First-principles data

Q: What does r2SCAN give for the (001) surface of MgTiRuS4 (space group Imma)?
A: The E_surf is 0.5 J/m².

Task: estimate the Boltzmann equation in r2SCAN+rVV10 result for vanadium monosulfide (VS) (space group P6₃/mmc) (temperature: 300).
Answer: ⟨Γ/ω⟩ (phonon BTE, r2SCAN, 300 K) 0.80 % and relative coherence contribution to the lattice thermal conductivity at room temperature (BTE, r2SCAN) 0.00 %

Task: estimate the r2SCAN result for the (110) surface of TiTa2O4N2 (space group P42/mnm).
Answer: E_surf 0.8 J/m²

Task: estimate the HSE06 result for ordered Ge₀.₅Si₀.₅B₁₉As₁₉ (space group P1).
Answer: total magnetic moment per atom 0.0 μ_B/atom